Simulation summary

Within r²SCAN+rVV10, ordered Cs$_{1.5}$K$_{0.5}$AuBr (space group P4/mmm) is found to have a calculated density of 5.76 g/cm3, a decomposition energy (negative if stable) of 13 meV per atom and an E$_{coh}$ of 2.90 eV per atom.

Within r2SCAN, LaYAl$_{2}$O$_{6}$ (space group P2$_{1}$/m) is found to have a calculated density of 5.93 g/cm3, a decomposition energy (negative if stable) of 28 meV per atom and an E$_{coh}$ of 6.83 eV per atom.